Simulation summary

r2SCAN+rVV10 gives Ti5Re3Cd2 [P4mm] a volume of 16.5 Å³/atom. r2SCAN+rVV10 predicts that NaAlTe₂ [Fdd2] has a volume of 31.5 Å³/atom. r2SCAN meta-GGA gives CaPrPd₆ [P4/mmm] a volume of 17.8 Å³/atom. r2SCAN meta-GGA gives Al₂Ge₃O₉ [P321] a volume of 13.6 Å³/atom. r2SCAN meta-GGA predicts that Hf₃NiPt₂ [Pnma] has a volume of 17.8 Å³/atom. r2SCAN meta-GGA predicts that NiMn3Mo2N6 [P-3m1] has a volume of 9.9 Å³/atom. r2SCAN meta-GGA predicts that Ba23PbSb8(BO3)8 [P3m1] has a volume of 24.7 Å³/atom. r2SCAN+rVV10 predicts that La₃TiSb₅ [P6₃/mcm] has a volume of 27.7 Å³/atom. r2SCAN+rVV10 predicts that NaCaMgZrCo₃Si₃ [P4mm] has a volume of 18.0 Å³/atom. r2SCAN+rVV10 gives Ca₂TeSe [Pmmn] a volume of 28.8 Å³/atom. r2SCAN meta-GGA predicts that Sr₆Ru₅O₁₈ [R3̄] has a volume of 12.5 Å³/atom. r2SCAN meta-GGA gives Ta₂V₄O₁₅ [P4/n] a volume of 12.6 Å³/atom.